First-principles data

MgZrNi$_2$Bi$_2$ (Fdd2), Ta dopant on a Zr site ($\mathrm{Ta_{Zr}}$), sublattice concentration 1/4 / MS-B86bl (remark: doubtful: it includes the strain energy of another functional's geometry) / substitution energy 2.10 eV
Zr$_6$RuBi$_2$ (P31m), Sc dopant on a Zr site ($\mathrm{Sc_{Zr}}$) (13-fold site), sublattice concentration 1/18 / r2SCAN meta-GGA / substitution energy -0.27 eV
ordered In$_{0.5}$Al$_{0.5}$Bi (I$\bar{4}$2d), Sn dopant on an In site ($\mathrm{Sn_{In}}$), sublattice concentration 1/8 / PBEsol+D3(BJ) (remark: doubtful: it includes the strain energy of another functional's geometry) / substitution energy 0.35 eV
WP2 (Cmc21), Sc substituting for W, 1 in 12 / MACE-MPA-0 (machine-learned potential) / substitution energy -0.45 eV
Cu2CdSiS4 (Pmn21), Se substituting for Cu, 1 in 8 / r2SCAN+rVV10 / substitution energy 2.49 eV
rhombohedral LaAlO$_3$ (R$\bar{3}$c), Hg dopant on an Al site ($\mathrm{Hg_{Al}}$), sublattice concentration 1/14 / TM (remark: doubtful: it includes the strain energy of another functional's geometry) / substitution energy 11.23 eV
laurionite-type BaHOI, Rb dopant on a Ba site ($\mathrm{Rb_{Ba}}$), sublattice concentration 1/8 / SOGGA (remark: doubtful: it includes the strain energy of another functional's geometry) / substitution energy 4.31 eV
Pd$_3$NiSe$_4$ (P4$_2$/m), Cr dopant on a Pd site ($\mathrm{Cr_{Pd}}$) (site 1 of 2), sublattice concentration 1/12 / DFT (PBEsol) / substitution energy 0.61 eV
AgCdAlTe$_3$ (Cm), Ga dopant on a Cd site ($\mathrm{Ga_{Cd}}$), sublattice concentration 1/6 / HSE06 hybrid DFT / substitution energy 1.29 eV
ZrCuSiP (P4/nmm), Fe dopant on a Cu site ($\mathrm{Fe_{Cu}}$), sublattice concentration 1/8 / SevenNet-l3i5 (machine-learned potential) / substitution energy -0.58 eV
Sc$_4$AsSe$_3$ (I4/mmm), Sb dopant on an As site ($\mathrm{Sb_{As}}$), sublattice concentration 1/4 / HSE06 hybrid DFT (remark: doubtful: it includes the strain energy of another functional's geometry) / substitution energy 1.36 eV
Rb$_2$Mn$_3$O$_4$ (P$\bar{1}$), Fe dopant on a Mn site ($\mathrm{Fe_{Mn}}$) (site 2 of 2), sublattice concentration 1/12 / r2SCAN+rVV10 (remark: not the ground state) / substitution energy 1.14 eV
NbSi$_4$C$_5$ (P3m1), Bi dopant on a Nb site ($\mathrm{Bi_{Nb}}$), sublattice concentration 1/7 / r2SCAN meta-GGA / substitution energy 3.65 eV
Nb3Al2C (P4132), Re substituting for Nb, 1 in 12 / HSE06 hybrid DFT (remark: doubtful: it includes the strain energy of another functional's geometry) / substitution energy 1.21 eV
Ti2Ni (Fd-3m), As substituting for Ni, 1 in 8 / r2SCAN meta-GGA / substitution energy -1.21 eV
CaZnIn$_5$ (P4/mmm), Sn dopant on a Zn site ($\mathrm{Sn_{Zn}}$), sublattice concentration 1/4 / vdW-DF3-opt2 (remark: doubtful: it includes the strain energy of another functional's geometry) / substitution energy 0.34 eV
beta1-Cu$_3$Al, Zr dopant on an Al site ($\mathrm{Zr_{Al}}$), sublattice concentration 1/8 / DFT (PBEsol) / substitution energy 1.22 eV
Tb2NiAs2 (P63/mmc), P substituting for As (3-fold site), 1 in 12 / MACE-MPA-0 (machine-learned potential) / substitution energy -0.42 eV
GaAl3N3P (Cm), Si substituting for Ga, 1 in 4 / mBEEF (remark: doubtful: it includes the strain energy of another functional's geometry) / substitution energy 1.34 eV
TiMo$_3$S$_4$Se$_4$ (P3m1), Cl dopant on a S site ($\mathrm{Cl_{S}}$) (site 1 of 4), sublattice concentration 1/16 / r2SCAN+D3(BJ)-ATM / substitution energy 0.98 eV
TaRh$_2$Zn (I4/mmm), Cu dopant on a Rh site ($\mathrm{Cu_{Rh}}$), sublattice concentration 1/16 / r2SCAN meta-GGA / substitution energy 1.71 eV
Mg3IrZn8 (P3m1), Mn substituting for Mg (next to 4 Mg and 12 Zn), 1 in 9 / SevenNet-0 (machine-learned potential) / substitution energy 0.45 eV
Ba$_2$Pd$_4$SbBi$_3$ (C222), Pt dopant on a Pd site ($\mathrm{Pt_{Pd}}$) (site 2 of 3), sublattice concentration 1/12 / MS-B86bl (remark: doubtful: it includes the strain energy of another functional's geometry) / substitution energy 0.20 eV
Sn3Ge2 (Cm), In substituting for Sn (site 6 of 6), 1 in 18 / HSE06 hybrid DFT (remark: doubtful: it includes the strain energy of another functional's geometry) / substitution energy -0.06 eV
Zr$_6$ZnN (P$\bar{1}$), Bi dopant on a Zr site ($\mathrm{Bi_{Zr}}$) (13-fold site), sublattice concentration 1/18 / r2SCAN meta-GGA / substitution energy 0.12 eV
In5N3P2 (Cm), Pb substituting for In (site 3 of 5), 1 in 15 / r2SCAN+SOC (remark: doubtful: it includes the strain energy of another functional's geometry) / substitution energy 1.52 eV
MgPt$_5$P (P4/mmm), Se dopant on a P site ($\mathrm{Se_{P}}$), sublattice concentration 1/4 / AM05 (remark: doubtful: it includes the strain energy of another functional's geometry) / substitution energy 2.15 eV
rhombohedral UCdO$_4$, Tl dopant on a Cd site ($\mathrm{Tl_{Cd}}$), sublattice concentration 1/4 / mBEEF (remark: doubtful: it includes the strain energy of another functional's geometry) / substitution energy 1.87 eV
NaHgPO4 (Cmcm), S substituting for O (site 2 of 2), 1 in 16 / DFT-LDA (remark: doubtful: it includes the strain energy of another functional's geometry) / substitution energy 3.07 eV
corundum-type V$_2$O$_3$, Pt dopant on a vanadium site ($\mathrm{Pt_{V}}$), sublattice concentration 1/16 / HSE06 hybrid DFT / substitution energy 8.03 eV
CuAu-type CuInS$_2$, Hf dopant on an In site ($\mathrm{Hf_{In}}$), sublattice concentration 1/8 / r2SCAN meta-GGA / substitution energy -0.96 eV
cubic double perovskite Sr$_2$AlNbO$_6$, Rh dopant on an Al site ($\mathrm{Rh_{Al}}$), sublattice concentration 1/4 / DFT (PBEsol) / substitution energy 5.98 eV